Calculated properties

| Compound | Symmetry | Theory | Remark | Result |
|---|---|---|---|---|
| Fe$_{2}$NbSc | P4/mmm, No. 123 | r²SCAN | - | mean spins by Hirshfeld partitioning (Fe) 1.28 μB |
| In0.25Al0.625Ga0.125N/In0.0625Ga0.9375N on GaN(0001) | - | HSE06 + SOC | the electron barrier from the first layer into the second missed its lab check | CBO (In$_{0.0625}$Ga$_{0.9375}$N relative to In$_{0.25}$Al$_{0.625}$Ga$_{0.125}$N) -0.109 eV |